DFT results

According to rev-vdW-DF2//r2SCAN+rVV10, the etch step (*O)3Si(OH) + HF(g) + H2O(g) → (*O)2SiF(OH) + *OH + H2O(g) (HF breaking the Si-O back bond, with H2O as the proton's relay) on a-SiO2 with 4.1 OH/nm² (Si site with initial Si–O bond lengths of 1.59, 1.61, 1.64 and 1.65 Å, cell area 1.45 nm²) (remark: not checked against measurements; a better way to the gas may need less; one patch of a glass that a learned potential made; one site of one small amorphous model; the surface is metastable, as it has a lower form) has a desorption energy of the gaseous product of 0.75 eV. According to RPBE//r2SCAN+rVV10, the etch step (*Ge)SiCl3 + Cl(g) → *Ge• + SiCl4(g) (Cl• breaking the last Si-Ge back bond, from the Si side; once the site has reacted with 2 Cl2; Ge in place of two of the site's Si neighbours) on Si(100)-(2×1) slab fully Cl-capped at the dimers, one Cl per dimer atom (periodic surface cell, 1.18 nm² in area) (remark: not checked against measurements; includes the strain of a crowded layer) has a desorption energy of the gaseous product of -0.19 eV. According to rev-vdW-DF2//r2SCAN+rVV10, the etch step *Hf + *OH + HCl(g) → *Hf-Cl + H2O(g) (HCl turning OH into H2O) on hydroxylated monoclinic HfO2(-111), with 2.3 terminal OH and 2.3 bridging OH per nm² (1.31 nm² cell) (remark: not checked against measurements; a better way to the gas may need less; other bonds change too) has a desorption energy of the gaseous product of 2.79 eV. According to r2SCAN+rVV10, the reaction Mo(NMe2)3* + H2 → MoH(NMe2)2* + HNMe2 on OH-terminated a-Al2O3 (7.2 groups/nm²) following O–H* + Mo[N(CH3)2]4(g) → O–Mo[N(CH3)2]3* + HN(CH3)2(g) (1.11 nm² of surface per supercell) (remark: not checked against measurements; one patch of a glass that a learned potential made; the path was followed in a higher electronic state; the precursor's own reaction is doubtful; the slab has a lower form) has a desorption energy of the gaseous product of 1.56 eV. According to ωB97M-V//r2SCAN+rVV10 with a CCSD(T) cluster correction, the reaction SiH4(g) + Cl* → H* + SiH3Cl(g) (exchange with a surface group; the two bonds swap partners) at a surface Ge atom next to Si on Cl-covered Si(001)-2×1 (2.36 nm² cell) (remark: not checked against measurements; includes a rearrangement after desorption; other bonds change too) has a desorption energy of the gaseous product of 0.03 eV.